Computed values

N(CH3)2* → CH3NCH2* + H* on the Si-terminated C54-TiSi2(111) surface by optB88-vdW//rev-vdW-DF2 (remark: the same calculation in rev-vdW-DF2 missed its lab check) → activation barrier relative to the adsorbed reactant 1.29 eV
the reaction CH2CHC* → CHCHC* + H* on Si-terminated Mo3Si(110) by rev-vdW-DF2 (remark: this method missed its lab check) → activation barrier relative to the adsorbed reactant 0.77 eV
decomposition of surface-bound Ta(CH3)I4 to surface-bound TaI4 and CH3 on aluminum-terminated Al3Ta(110) by RPBE//rev-vdW-DF2 → activation barrier relative to the adsorbed reactant 0.36 eV
dissociation of adsorbed CH3C(CH)C(CH2)CH3 into adsorbed CH3C(C)C(CH2)CH3 and H on Ru(0001) by r²SCAN+rVV10//rev-vdW-DF2 (remark: the same calculation in rev-vdW-DF2 missed its lab check) → activation barrier relative to the adsorbed reactant 0.25 eV
AlHI2* dissociation to AlI2* + H* on the Al3Sc(111) surface exposing both Al and Sc by rev-vdW-DF2 (remark: this method missed its lab check) → activation barrier relative to the adsorbed reactant 0.31 eV, ETS relative to the gas-phase reactant -1.93 eV
surface reaction CHNH_ads → CH_ads + NH_ads at the N/Ti-terminated (100) surface of TiN by rev-vdW-DF2 (remark: this method missed its lab check) → activation barrier relative to the adsorbed reactant 1.72 eV
fragmentation Ta(NH3)F3(a) → TaF3(a) + NH3(a) on (10-11)-oriented ε-TaN with nitrogen termination by optB88-vdW//rev-vdW-DF2 (remark: the same calculation in rev-vdW-DF2 missed its lab check) → activation barrier relative to the adsorbed reactant 0.36 eV
reaction Cu(CF3C(O)CC(CF3)O)(hfac)* → Cu(hfac)* + CF3C(O)CC(CF3)O* on Cu(111), hfac: hexafluoroacetylacetonate by RPBE//rev-vdW-DF2 (remark: the saddle has no imaginary mode on a rigid slab; the top lies below the separated reactants or products) → activation barrier relative to the adsorbed reactant -0.14 eV
reaction cyclo[CH(SiCl2)CHCHCHCH]* → (Cp)* + SiCl2* on Ni/Si-terminated NiSi(010) (axes b < a < c) by r²SCAN+rVV10//rev-vdW-DF2 (remark: the same calculation in rev-vdW-DF2 missed its lab check) → activation barrier relative to the adsorbed reactant 1.01 eV
the reaction SiCl2F* → SiCl2* + F* on Si-terminated tetragonal WSi2(112) by optB88-vdW//rev-vdW-DF2 (remark: the same calculation in rev-vdW-DF2 missed its lab check) → activation barrier relative to the adsorbed reactant 0.88 eV
reaction Mo(CH3C(O)CC(CH3)O)(acac)2* → Mo(acac)2* + CH3C(O)CC(CH3)O* on Mo(110), acac: acetylacetonate by RPBE//rev-vdW-DF2 → activation barrier relative to the adsorbed reactant 0.83 eV
the reaction CH3C(O)CHCHCHCH* → CH3C(O)CHCCHCH* + H* on Ir(111) by RPBE//rev-vdW-DF2 → activation barrier relative to the adsorbed reactant 0.50 eV
the reaction cyclo[CH(O)CHCHCHCH]* → (Cp)* + O* on Rh(111) by r²SCAN+rVV10//rev-vdW-DF2 (remark: the same calculation in rev-vdW-DF2 missed its lab check; the slab's lower magnetic state isn't used) → activation barrier relative to the adsorbed reactant 0.57 eV
IrCl* dissociation into Ir* + Cl* over Si-terminated IrSi(011) (axis order b < a < c) by RPBE//rev-vdW-DF2 → activation barrier relative to the adsorbed reactant 0.36 eV
MoSi2(10-11) surface reaction SiH3Cl* → SiH2Cl* + H* (hexagonal crystal structure, Si-terminated slab) by optB88-vdW//rev-vdW-DF2 (remark: the same calculation in rev-vdW-DF2 missed its lab check; the saddle is mainly another motion than the bond's breaking; further bonds break past the saddle) → activation barrier relative to the adsorbed reactant 0.28 eV, ETS relative to the gas-phase reactant -0.13 eV
the reaction SiCl2I* → SiClI* + Cl* on Si-terminated CoSi2(111) by optB88-vdW//rev-vdW-DF2 (remark: the same calculation in rev-vdW-DF2 missed its lab check) → activation barrier relative to the adsorbed reactant 0.34 eV
formation of cyclo[CH2CH2CH2CHCH]* and H* from cyclo[CH2CH2CH2CH2CH]* on the Ni(111) facet by optB88-vdW//rev-vdW-DF2 (remark: the same calculation in rev-vdW-DF2 missed its lab check) → activation barrier relative to the adsorbed reactant 0.15 eV
CH2C* → CH2* + C* on Al/Ir-terminated IrAl(110) by optB88-vdW//rev-vdW-DF2 (remark: the same calculation in rev-vdW-DF2 missed its lab check) → activation barrier relative to the adsorbed reactant 2.10 eV
the reaction Al(CH3CH(CH2)CH3)(EtCp)* → Al(CH3CH(CH2)CH3)* + (EtCp)* on Al/Ni-terminated NiAl(110) by rev-vdW-DF2 (remark: this method missed its lab check) → activation barrier relative to the adsorbed reactant 0.39 eV
Al(CH3)3I(ads) → Al(CH3)3(ads) + I(ads) on Al-terminated γ-TiAl(110) by rev-vdW-DF2 (remark: this method missed its lab check; only an estimate, as no saddle converged) → activation barrier relative to the adsorbed reactant 0.26 eV
cyclo[CCCHCHCHCH]* → cyclo[CCCCHCHCH]* + H* on the Al-terminated (110) surface of Al3Ti by r²SCAN+rVV10//rev-vdW-DF2 (remark: the same calculation in rev-vdW-DF2 missed its lab check) → activation barrier relative to the adsorbed reactant 1.66 eV
CH2CCHC(CH2)OH* ⟶ CH2CCHC(CH2)O* + H* at the Si-terminated (011) facet of PtSi (lattice constants b < a < c) by r²SCAN+rVV10//rev-vdW-DF2 (remark: the same calculation in rev-vdW-DF2 missed its lab check; the barrier may be too low, as DFT didn't follow the whole path) → activation barrier relative to the adsorbed reactant 0.45 eV, ETS relative to the gas-phase reactant -3.01 eV
elementary step cyclo[CH2CH2CH2CH2CH]* ⟶ cyclo[CH2CH2CH2CHCH]* + H* on the Ru/Si-terminated (110) facet of RuSi in the CsCl structure by r²SCAN+rVV10//rev-vdW-DF2 (remark: the same calculation in rev-vdW-DF2 missed its lab check) → activation barrier relative to the adsorbed reactant 0.59 eV
the reaction CH3CH2CH2* → CH3CHCH2* + H* on Al/Rh-terminated RhAl(110) by optB88-vdW//rev-vdW-DF2 (remark: the same calculation in rev-vdW-DF2 missed its lab check) → activation barrier relative to the adsorbed reactant 0.60 eV